Simulation summary

According to HSE06 on r²SCAN geometries, an O atom (bonded to 2 In, 1 Ga and 1 Zn at 1.87 to 2.22 Å) in low-density a-InGaZnO<sub>4</sub> (ρ = 4.75 g/cm³) (defect-free, quenched sample 4) (remark: such values missed their lab check; a learned potential made the glass) has an oxygen-17 quadrupolar coupling C_Q of -2.35 MHz.